| crystal | space group | functional | density of states at the Fermi energy [per eV per atom] |
|---|---|---|---|
| NiPd2B | Pmma | DFT-r2SCAN | 0.44 |